First-principles data

r²SCAN gives ScAl3O6 (space group #148) a calculated Eg^dir of 5.19 eV. an optimally tuned hybrid (PBE-based) predicts that Cu3Ga2Al9O18 (space group #2) has a tuned short-range exact-exchange admixture of 26.7 % and a spread of the WF selected for tuning of 0.71 Å². r²SCAN+rVV10 gives a CdBe4Te5(100) slab (space group #36) a surface energy per unit area of 0.44 J m-2. r²SCAN predicts that BaPbS4 (space group #5) has a calculated energy band gap of 1.71 eV. r²SCAN gives HfNbS3 (space group #12) a density ρ of 6.32 g/cm3, an energy above the lowest-energy combination of other phases of 94 meV atom⁻¹, a cohesion energy of 5.80 eV per atom and a density of states at the Fermi level of 0.12 per eV per atom. When BeAl2O4 (Pnma) is measured, the density is 3.72 g/cm³ (chrysoberyl). r²SCAN+rVV10 predicts that BeAl2O4 (space group Pnma) has a density ρ of 3.72 g/cm3, an energy above the lowest-energy combination of other phases of -16 meV atom⁻¹ and a cohesion energy of 6.54 eV per atom. HSE predicts that BaSrCu2TeSeF2 (space group #129) has an E_form of -2.16 eV per atom. HSE gives LaB7C3N4 (space group P63/m) a calculated Eg^dir of 1.90 eV and a calculated SOC-corrected band gap of 1.90 eV. r²SCAN predicts that LuAl(BO3)2 (space group R-3) has a magnetic moment per atom of 0.00 μ_B/atom. HSE predicts that RbGdHfO4 (space group #113) has a calculated energy band gap of 5.11 eV. the study of a defect (r²SCAN, against HSE06's band edges) gives the H_i defect in alpha-lanthanum metaborate a defect formation energy E_f (EF at midgap, most favorable chemical potentials) of 1.75 eV. r²SCAN gives Cs3KNa8(BO3)4 (space group #25) a cell volume per atom of 14.1 Å³ per atom. HSE predicts that Al2Ge2O7 (space group #15) (carriers: electrons) has a smallest principal electron effective mass (HSE06) of 0.38 m0, a largest principal electron effective mass (HSE06) of 0.42 m0, an assured HSE06 electron DOS effective mass of 0.40 m0, an electron complexity factor (HSE06) of 1, an assured electron complexity factor (HSE06) of 1 and a smallest HSE06-calculated vertical energy difference between the electron band and the next band near the CB edge of 1.97 eV. r²SCAN+rVV10 predicts that Tl2ThI6 (space group #15) has a cell volume per atom of 39.3 Å³ per atom. r²SCAN+rVV10 gives HfZr4Ti2TcSe16 (space group #12) (remark: the magnetic order is undecided) a magnetic moment per atom of 0.12 μ_B/atom. r²SCAN+rVV10 predicts that SbP8 (space group C2/m) has a cell volume per atom of 21.4 Å³ per atom. HSE gives Cs3LuH6 (space group #2) a calculated Eg^dir of 3.84 eV, a calculated SOC-corrected band gap of 3.66 eV, a density ρ of 3.95 g/cm3 and an energy above the lowest-energy combination of other phases of 48 meV atom⁻¹. r²SCAN gives Sc15Pd4Al5 (space group #160) a cell volume per atom of 20.7 Å³ per atom. r²SCAN predicts that the H_i defect in BeAl2SiN4 (space group #7) has a H–host binding energy for a single guest atom of -3.16 eV, a relaxation volume of one H interstitial of 2.6 Å³ and a H-induced change in net cell magnetic moment (one atom added) of 1 μ_B. r²SCAN gives KPt4Zn2 (space group #123) a density ρ of 11.52 g/cm3, an energy above the lowest-energy combination of other phases of 206 meV atom⁻¹, a cohesion energy of 4.08 eV per atom and a density of states at the Fermi level of 0.41 per eV per atom. r²SCAN predicts that Rb2TiO3 (rubidium metatitanate) (space group #63) has a calculated Eg^dir of 4.03 eV. r²SCAN gives the (0001) surface of YZrWOs3 (space group P63mc) a surface energy per unit area of 2.66 J m-2. r²SCAN+rVV10 predicts that the (0001) surface of Rb2Na (space group P63/mmc) has a vacuum work function of 2.35 eV. r²SCAN+rVV10 gives ZrTiO4 (space group P2/c) a cell volume per atom of 12.8 Å³ per atom. HSE gives CaPbMgWO6 (space group #4) a calculated energy band gap of 3.77 eV. r²SCAN predicts that K4Pd3S2 (space group #164) has a cell volume per atom of 24.8 Å³ per atom. r²SCAN gives In3Zr9N10 (space group P-3m1) an E_form of -1.60 eV per atom. r²SCAN+rVV10 gives a SbAsO5(100) slab (space group #5) an E_vac − E_CBM (semilocal DFT) of 6.56 eV and a semilocal ionization energy of 7.93 eV. r²SCAN+rVV10 gives OsNb3Mo2Te8 (space group P1) an E_form of -0.35 eV per atom. r²SCAN predicts that K4Nb9O16 (space group Fmm2) has a cell volume per atom of 13.7 Å³ per atom. HSE gives CaHg2Cd2O4(OH)F (space group #12) a calculated energy band gap of 2.47 eV. DD-r²SCANH with spin-orbit coupling predicts that TlSe-type thallium indium selenide has a DD-r2SCANH minimum direct gap minus fundamental gap of 0.00 eV.